amorphous form of Ga2O3, O atom (bonded to 3 Ga; 2.53 Å from the defect) at interstitial H (charge -1; as a hydroxyl; nearest metals Ga at 2.4 Å, Ga at 2.5 Å, Ga at 2.7 Å, Ga at 2.7 Å and Ga at 2.8 Å) by r²SCAN (remark: such values missed their lab check; a learned potential made the glass; metals trap two of the electrons) → NQCC C_Q for ¹⁷O 5.40 MHz, quadrupolar asymmetry 0.69
amorphous In-Zn-O with In:Zn = 5:1, O atom (bonded to 3 In; 3.65 Å from the defect) at an O vacancy holding one H (charge -1; as H on metal; the missing O was bonded to 3 In; nearest metals In at 1.7 Å, In at 2.0 Å, In at 2.3 Å, In at 2.9 Å and Zn at 3.4 Å) by HSE06 on r2SCAN geometries (remark: such values missed their lab check; a learned potential made the glass; the structure isn't a minimum in HSE06; it may ionize in a larger cell; metals trap two of the electrons, and in HSE06 such forms are almost never as stable as charge +1) → NQCC C_Q for ¹⁷O 3.80 MHz